Computed values

HSE06 on r²SCAN geometries run on a-InGaZnO4, O atom (bonded to 1 In, 1 Ga and 1 Zn; 3.20 Å from the defect) at interstitial H (charge -1; as H on metal; nearest metals Zn at 1.7 Å, In at 1.9 Å, Zn at 2.6 Å, Zn at 3.4 Å and Ga at 3.4 Å) (remark: such values missed their lab check; a learned potential made the glass; usually not the lowest form at this charge) finished: C_Q (e²qQ/h) of ¹⁷O = 6.11 MHz